Computed values

Within r2SCAN+rVV10, Gd2GeI2 in P-3m1 is found to have a me* of 0.41 m_0.
Within r2SCAN+rVV10, SnSb6Te10 in R-3m is found to have a B0 of 33 GPa.
Within HSE06, orthorhombic perovskite MgTiO3 in Pnma is found to have a calculated minimum direct band gap of 3.99 eV and a calculated band gap with SOC of 3.99 eV. When MgTiO3 (R-3) is measured, the band gap is 3.7 eV (298 K).
Within r2SCAN, Sr2Pd4AgSn3 in P-4m2 is found to have a Vzz(Sr) of -0.98 ×10²¹ V/m², an asymmetry parameter η of the Sr EFG tensor of 0.88, a Sr NQCC (absolute value) of 7.23 MHz, a highest zero-field quadrupole resonance frequency of the Sr nuclei of 1.13 MHz, a Vzz(Ag) of 4.45 ×10²¹ V/m² and an asymmetry parameter η of the Ag EFG tensor of 0.00.